Computed values

[mBEEF] SrCuGe (strontium copper germanide) (space group P2_13, #198): DOS near EF (about ±0.4 eV) = 0.457 states/eV per atom
[DFT-r2SCAN] Mn-Ni-Ga compound MnNi6Ga (space group P4/mmm, #123), Mo incorporated on the Mn sublattice (Mo_Mn), 1 in every 4 substituted: DOS near EF (about ±0.4 eV) = 0.645 states/eV per atom, spin polarization around the Fermi energy = -28.35 %, total magnetization of the cell = 20.32 μ_B, maximum site-projected spin moment = 3.735 μ_B
[DFT (LDA)] Cl6 I1 Se6 W1 (space group P-1, #2), P incorporated on the Se sublattice (P_Se) (site 3 of 3), 1 in every 12 substituted: DOS near EF (about ±0.4 eV) = 0.528 states/eV per atom
[HSEsol] Ti2Sn3Se10 (space group P-1), Sb substituting for Sn (site 2 of 2), 1 in 6: DOS near EF (about ±0.4 eV) = 0.258 states/eV per atom
[vdW-DF] Sc-Ir-Al compound Sc2IrAl (space group Fm-3m, #225), Ta incorporated on the Sc sublattice (Ta_Sc), 1 in every 16 substituted: DOS near EF (about ±0.4 eV) = 0.501 states/eV per atom
[DFT-r2SCAN] Sc-Pd-Cu compound Sc8PdCu2 (space group C2/m, #12): DOS near EF (about ±0.4 eV) = 0.852 states/eV per atom
[SCAN+rVV10] Fe-Co-Ni-Pd compound Fe3Co8NiPd (space group Cm, #8): DOS near EF (about ±0.4 eV) = 0.698 states/eV per atom, spin polarization around the Fermi energy = -62.18 %, maximum site-projected spin moment = 2.950 μ_B
[TM] ordered Hf0.5Zr0.5Ni2 (space group F-43m, #216), neutral Zr-site vacancy (V_Zr), 24-atom host supercell: DOS near EF (about ±0.4 eV) = 0.822 states/eV per atom
[DFT-PBEsol] ordered Sn0.375Ge0.25Si0.375 (space group P3m1, #156), neutral Si-on-Ge antisite (Si_Ge) (next to 4 Si), 32-atom host supercell: DOS near EF (about ±0.4 eV) = 0.183 states/eV per atom
[DFT-PBEsol] Pt1 S2 Se2 Ta1, Cl incorporated on the Se sublattice (Cl_Se) (next to 2 Pt and 1 Ta) in a sheet, 25% Cl doping: DOS near EF (about ±0.4 eV) = 0.357 states/eV per atom
[rev-vdW-DF2] Sc8Ta (space group I4/mmm): DOS near EF (about ±0.4 eV) = 1.567 states/eV per atom
[DFT-HSE06] Fe-Pd compound Fe3Pd13 (space group Amm2, #38): DOS near EF (about ±0.4 eV) = 0.421 states/eV per atom, spin polarization around the Fermi energy = -51.91 %, maximum site-projected spin moment = 3.825 μ_B
[OFR2] Y2CoPdC (space group C2/m): DOS near EF (about ±0.4 eV) = 0.494 states/eV per atom
[DFT-r2SCAN] TaMo3 (space group P4/nmm), Ti substituting for Ta, 1 in 8: DOS near EF (about ±0.4 eV) = 0.441 states/eV per atom
[DFT-r2SCAN] Y-Zn-Ga compound YZnGa (space group P6_3mc, #186): DOS near EF (about ±0.4 eV) = 0.196 states/eV per atom
[SCAN] CaYNi2As2 (calcium yttrium nickel arsenide) (space group P-3m1, #164): DOS near EF (about ±0.4 eV) = 0.487 states/eV per atom
[DFT-r2SCAN] Hf-Mn-Pt compound HfMn2Pt9 (space group P4/mmm, #123), neutral Mn-site vacancy (V_Mn), 24-atom host supercell: DOS near EF (about ±0.4 eV) = 0.728 states/eV per atom, spin polarization around the Fermi energy = 12.07 %, total magnetization of the cell = 13.25 μ_B, maximum site-projected spin moment = 4.210 μ_B
[DFT (LDA)] ordered PtSe1.2Te0.8 (space group P-1, #2), neutral Pt-site vacancy (V_Pt) (next to 6 Te), 30-atom host supercell: DOS near EF (about ±0.4 eV) = 0.370 states/eV per atom
[DFT-r2SCAN] Fe3Pt2Ni7 (space group P-4m2): DOS near EF (about ±0.4 eV) = 0.642 states/eV per atom, spin polarization around the Fermi energy = -54.46 %, maximum site-projected spin moment = 3.350 μ_B
[DFT-r2SCAN] U2RuC2 (uranium ruthenium carbide) (space group I4/mmm, #139), O incorporated on the C sublattice (O_C), 1 in every 10 substituted: DOS near EF (about ±0.4 eV) = 0.972 states/eV per atom, spin polarization around the Fermi energy = 66.24 %, total magnetization of the cell = 10.9 μ_B, maximum site-projected spin moment = 1.294 μ_B
[AM05] Ca-Ir-Ga-Sn compound Ca2Ir4Ga3Sn (space group P-4m2, #115), neutral Sn-on-Ir antisite (Sn_Ir) (site 2 of 3), 30-atom host supercell: DOS near EF (about ±0.4 eV) = 0.442 states/eV per atom
[DFT-PBEsol] Si8CGe7 (space group Pm), Al substituting for Si (site 3 of 8), 1 in 16: DOS near EF (about ±0.4 eV) = 0.154 states/eV per atom
[SCAN+rVV10] Mg2Pt5Au (space group Pbam): DOS near EF (about ±0.4 eV) = 0.678 states/eV per atom
[r2SCAN+D3(BJ)-ATM+SOC] La-Ag-Ga compound La4AgGa (space group P4/mcc, #124), neutral Ga-on-La antisite (Ga_La), 24-atom host supercell: DOS near EF (about ±0.4 eV) = 1.101 states/eV per atom